r2SCAN+U predicts that iron(III) fluoride (C2) has a mass density of 3.52 g cm⁻³ and a decomposition energy ΔEd (compound minus competing phases) of 71 meV atom⁻¹. When FeF3 (R-3c) is measured, the density is 3.52 g/cm³ (293 K). r2SCAN+rVV10 predicts that SnBe2Ag2S5 (C2) has a mass density of 4.39 g cm⁻³, a decomposition energy ΔEd (compound minus competing phases) of 96 meV atom⁻¹ and a cohesive energy of 3.89 eV per atom. r2SCAN+rVV10 predicts that molybdenum diphosphide (P63/mmc) (non-spin-polarized) has a mass density of 5.35 g cm⁻³ and a cohesive energy of 4.89 eV per atom. r2SCAN+U gives W2NiO6 (P1) a mass density of 8.25 g cm⁻³ and a decomposition energy ΔEd (compound minus competing phases) of 129 meV atom⁻¹. r2SCAN meta-GGA gives CrCoIrPdPtZn3 (P4mm) a mass density of 12.26 g cm⁻³, a cohesive energy of 3.98 eV per atom and a density of states at the Fermi energy of 0.435 per eV per atom. r2SCAN+rVV10 predicts that ZrRu2O7 (C2/c) has a mass density of 6.00 g cm⁻³, a decomposition energy ΔEd (compound minus competing phases) of 62 meV atom⁻¹ and a cohesive energy of 5.76 eV per atom. GGA-PBEsol gives Al2Mn6Ti3Si2 (R-3m) a mass density of 6.17 g cm⁻³, a decomposition energy ΔEd (compound minus competing phases) of 60 meV atom⁻¹ and a density of states at the Fermi energy of 0.75 per eV per atom. r2SCAN+U gives ScFeZn2O5 (Pm) a mass density of 4.97 g cm⁻³ and a decomposition energy ΔEd (compound minus competing phases) of 18 meV atom⁻¹.